DFT results

- AuC2MnO6 [R-3]: LDA density of states within about 0.2 eV of the Fermi level 0.401 states/eV per atom, spin polarisation near the Fermi level 99.99 %, largest spin moment on one atom 3.648 μB